Calculations on an In atom (with a share of the trapped electrons; neighbours O at 2.14, 2.21, 2.24 and 2.36 Å; nearest metal Ga at 2.80 Å; 1.82 Å from the defect) at an O vacancy (charge 0; the missing O was bonded to 1 In, 1 Ga and 1 Zn; nearest metals Ga at 1.6 Å, In at 1.8 Å, Zn at 1.9 Å, Zn at 3.1 Å and Zn at 3.1 Å) in amorphous InGaZnO4 with a low mass density of 5.53 g cm⁻³ with LAK ΔSCF on r2SCAN geometries (remark: not checked against measurements; a learned potential made the glass; includes a lasting rearrangement of the glass) yield an In 3d XPS binding energy shift vs. the mean over In atoms in the defect-free film of -0.38 eV.

With DFT (r2SCAN), we obtain for an O atom (bonded to 4 In; to 3 In without the defect; 3.86 Å from the defect) at an O vacancy (charge 0; the missing O was bonded to 1 In and 2 Ga; nearest metals Ga at 2.0 Å, In at 2.1 Å, Ga at 2.3 Å, In at 2.4 Å and In at 3.2 Å) in amorphous In-Ga oxide (In:Ga = 2:1) (remark: such values missed their lab check; a learned potential made the glass; the sign means little, as η is near 1) a ¹⁷O C_Q of 1.54 MHz and a quadrupole asymmetry parameter η of 0.98.

Calculations on a Zn atom (bonded to 4 O; to 5 O without the defect; 3.38 Å from the defect) at interstitial H (charge -1; as H on metal; nearest metals Zn at 1.7 Å, In at 1.9 Å, Ga at 2.9 Å, Zn at 3.4 Å and Zn at 3.5 Å) in non-crystalline In–Ga–Zn oxide with [In]:[Ga]:[Zn] = 1:1:2 with DFT (r2SCAN) (remark: such values missed their lab check; a learned potential made the glass; usually not the lowest form at this charge) yield a ⁶⁷Zn C_Q of -21.9 MHz and a quadrupole asymmetry parameter η of 0.26.

Calculations on an In atom (bonded to 5 O and 1 H; to 5 O without the defect; 2.09 Å from the defect) at interstitial H (charge -1; as H on metal; nearest metals In at 1.9 Å, In at 2.1 Å, In at 3.6 Å, In at 3.7 Å and In at 3.8 Å) in amorphous In-Zn oxide (In:Zn = 2:1) with HSE06 on r2SCAN geometries (remark: such values missed their lab check, which had only other elements; a learned potential made the glass; usually not the lowest form at this charge) yield an indium-115 quadrupolar coupling C_Q of -147 MHz.

Calculations on electron-impact ion-pair formation from gas-phase RhBr4 giving RhBr3⁺ and Br⁻ with PBE0-D3(BJ)//ωB97X-D3(BJ) (remark: not checked against measurements; a ground state's spin is unsure) yield a 0 K thermochemical threshold energy of 7.73 eV.

Calculations on SiH3 on Si-terminated RhSi(011) (MnP prototype, axes b < a < c) with rev-vdW-DF2 (remark: this method missed its lab check; some starts fell apart, so it may be short-lived) yield a formation energy referenced to gas-phase SiH4 and H2 of -1.14 eV.

With DFT-LDA, we obtain for monoclinic P21/c ZrO2 co-doped with Sc (6.25%) and Mo (3.12%) on the cation sublattice (zero pressure, one Zr29Sc2MoO64 SQS) a mean static relative permittivity at constant strain of 20.1, a lowest principal static dielectric constant at constant strain of 16.2, an ε2^S (static, ε1^S ≤ ε2^S ≤ ε3^S, principal values) of 21.0 and a largest principal static dielectric constant at fixed strain of 23.2.

With r2SCAN ΔSCF on r2SCAN+rVV10 geometries, we obtain for an F atom (bonded to 2 W of the surface) of reacted SiF4 (split into F3Si (on W) and F (on W)) on bare W(110) (coverage 0.88 per nm²) (remark: its lab check passed, but had no case like this; other products may be lower) an EB(F 1s) (EF = 0, calibrated to one experimental line) of 684.18 eV.

Calculations on the step H2O* + Cl* → HCl* + OH* on the Al-terminated (001) facet of the θ phase of CuAl2 with optB88-vdW//rev-vdW-DF2 (remark: not checked against measurements) yield an energy of reaction with all species adsorbed separately of 0.50 eV.

Calculations on an O atom (bonded to 3 In at 2.07 to 2.18 Å) in non-crystalline In–Ga–Zn oxide with [In]:[Ga]:[Zn] = 2:1:1 (pristine, quenched model 1) with LAK on r2SCAN geometries (remark: such values missed their lab check; a learned potential made the glass) yield a ¹⁷O C_Q of 4.16 MHz.

Calculations on zinc-blende-type GaN alloyed with Zn and Si at cation fractions of 4.17% and 4.17%, respectively (zero pressure, one Ga44Zn2Si2N48 SQS) with r2SCAN+rVV10 (remark: not checked against measurements) yield a ΔE vs. wurtzite (B4) of 18.1 meV per formula unit.

Calculations on interstitial H (H(i)) diffusion in niobium carbide [Fm-3m] (at the highest-energy saddle point for 3D diffusion, H coordinated by 4 C and 3 Nb) with DFT (r2SCAN) yield a vibrational quantum of H for the lower of two modes orthogonal to the reaction coordinate (rigid host) of 153 meV and a higher vibrational energy ħω of H perpendicular to the migration path (host atoms fixed) of 153 meV.